First-principles data

Nb2Mo3 (P4/mmm), (110) surface, 4.5 Å film
functional: PET-OMAD-S (machine-learned potential)
surface energy: 2.66 J/m2

A15 V3Pd, niobium on the palladium site, 1 in 8
functional: DFT (r2SCAN)
density of states within about 0.4 eV of the Fermi level: 1.161 states/eV per atom

Ta3Mo2Rh, (010) slab, about 13 Å thick ({110} on the underlying cubic axes), with Mn for the outermost Mo
functional: DFT (PBEsol)
density of states within about 0.2 eV of the Fermi level: 0.804 states/eV per atom

Sr2Ca2Mg (I4/mmm, No. 139), (100)-oriented surface, 6.2 Å film
functional: DFT (PBEsol)
work function: 2.91 eV

Mg2AgGaSe2S2 (Fmm2, No. 42)
functional: r²SCAN+rVV10
onset of strong absorption (10 per μm): 3.281 eV
reflectance at 589 nm: 18.83 %
refractive index at 589 nm: 2.533
extinction coefficient at 589 nm: 0.000
refractive index at 193 nm: 2.557
extinction coefficient at 193 nm: 1.512

RhPdZnAl (P4mm, No. 99)
functional: PET-MAD-S 1.6 (machine-learned potential)
bulk modulus: 154 GPa

Ta4NbWP6 (Imm2, No. 44), neutral vacancy on the phosphorus sublattice (next to 2 Nb, 3 Ta and 1 W), 36-atom cell
functional: DFT (r2SCAN)
mean outward shift of the defect site's first shell of neighbours: -0.003 Å
largest shift of a host atom: 0.074 Å

Sc2TeS (R3m, No. 160)
functional: hybrid DFT (HSE06)
density of states within about 0.2 eV of the Fermi level: 0.156 states/eV per atom
mean Fermi velocity: 3.267 10⁵ m/s